{"compound": "C–F bond cleavage on electron attachment to gas-phase CF giving F⁻ and neutral C", "method": "r2SCAN-D4//ωB97X-D3(BJ)", "remark": "not checked against measurements", "thermochemical threshold energy at 0 K [eV]": 2.46}
{"compound": "the reaction Si3H8* → SiH3SiH2* + SiH3* on Si-terminated hexagonal MoSi2(10-11)", "method": "RPBE//rev-vdW-DF2", "remark": "a lower path, on which other bonds change too, may exist; further bonds break past the saddle; the reactant is unbound in this method, so this means little", "activation barrier from the adsorbed reactant [eV]": 1.34}
{"compound": "alpha-aluminum oxide", "space_group": "R-3c, No. 167", "system": "Ir_i, net spin 0 μB at charge +3 and 1 μB at charge +2, in a metastable form at charge +2", "method": "HISS", "remark": "the same atoms are lower as another defect; such values missed their lab check", "relaxation energy (charge +3, from the geometry of charge +2) [eV]": 1.99, "Huang Rhys factor (charge +3, from the geometry of charge +2)": 29, "effective phonon energy (charge +3, along the +3/+2 configuration coordinate) [meV]": 63, "relaxation energy (charge +2, from the geometry of charge +3) [eV]": 1.97, "Huang Rhys factor (charge +2, from the geometry of charge +3)": 32, "effective phonon energy (charge +2, along the +3/+2 configuration coordinate) [meV]": 56}
{"compound": "a-InGaZnO4:O_i", "system": "at a site where it rests at charge 0 as a peroxide ion, with O bonded to Zn at 1.97 Å, Zn at 2.02 Å, In at 2.52 Å, and O bonded to Ga at 1.92 Å, In at 2.23 Å", "method": "HSE06 hybrid DFT", "remark": "a learned potential made the glass; not checked against measurements, and a related check on crystals missed; a single hole may be bound too weakly; one site in one model; a lower form of another sort isn't counted", "transition level below conduction band (0/-1) [eV]": 0.32, "transition level below conduction band (-1/-2) [eV]": 1.29, "transition level above valence band (0/-1) [eV]": 2.16, "transition level above valence band (-1/-2) [eV]": 1.19}
{"compound": "model 2 of the a-SiO2/a-InGaZnO4 interface with a nearby O vacancy and added F", "system": "0.4 Å into the amorphous SiO2 from interface 1", "method": "r2SCAN meta-GGA", "remark": "one site in one model; shallow levels aren't counted; includes a wider rearrangement of the stack", "stable charge across the gap of amorphous InGaZnO4 [e]": 1}
{"compound": "gas-phase abstraction Si(CH3)3(N(CH3)2) + H → Si(CH3)3(N(CH2)(CH3)) + H2", "method": "CCSD(T)//ωB97X-D3(BJ)", "reaction enthalpy at 298 K [kJ/mol]": -55.0}
{"compound": "surface reaction SiH3CH2CHCH2(a) → CH2CHCH2(a) + SiH3(a) on Si-terminated MnP-structured RhSi(011) (axes b < a < c)", "method": "optB88-vdW//rev-vdW-DF2", "remark": "not checked against measurements", "reaction energy (each species adsorbed separately) [eV]": -0.81}
{"compound": "fluorinated bixbyite Y2O3(111) at a bridging F coverage of 3.1 nm⁻²", "method": "PBEsol ΔSCF on r2SCAN+rVV10 geometries", "remark": "its lab check passed, but had no case like this", "core-level O 1s binding energy (interior line, about 4 Å deep, from the vacuum level, calibrated to one measured line) [eV]": 534.22}
{"compound": "F adatom on Co(0001) with 1 ML of fcc-site H", "system": "coverage 1.19 per nm²", "method": "r2SCAN+rVV10", "remark": "at best metastable, as a reacted form is lower in r2SCAN+rVV10", "deformation energy of the surface [eV]": 0.86, "interaction energy of the deformed adsorbate and surface [eV]": -4.19, "nonlocal dispersion term of the adsorption energy [eV]": -0.10, "zero-point energy change on adsorption [eV]": 0.05, "highest harmonic wavenumber of the adsorbate [cm-1]": 404}
{"compound": "N adsorbed on clean Cu(111), coverage 13.7 nm⁻²", "system": "0.66 nm² cell", "method": "r2SCAN+rVV10", "remark": "a rebuilt layer, which a real surface needn't reach; this method missed its lab check on level shifts", "work function [eV]": 5.05, "change in work function from the unmodified surface [eV]": 0.10}
{"compound": "triply Si-backbonded Si dangling-bond defect with additional O close to where HfO2 meets the (001) face of silicon", "system": "0.6 Å into the Si from interface 1, the upper (001) face of Si against HfO2", "method": "HSE06 hybrid DFT", "remark": "one site in one model; the passivant also bonds to other atoms", "net spin moment (charge state -1) [μB]": 0.00, "length of the O atom's shortest bond, to Si (charge state -1) [Å]": 1.598, "intrinsic atomic orbital (IAO) charge of the O atom (charge state -1) [e]": -0.87}
{"compound": "gaseous Mo(O)MeCl", "system": "name: chloro(methyl)oxomolybdenum", "method": "CCSD(T)//ωB97X-D3(BJ)", "remark": "not checked against measurements", "vertical ionization energy [eV]": 9.22, "adiabatic ionization energy [eV]": 8.39, "vertical electron affinity [eV]": 1.50, "adiabatic electron affinity [eV]": 1.63, "anion vertical detachment energy [eV]": 1.64}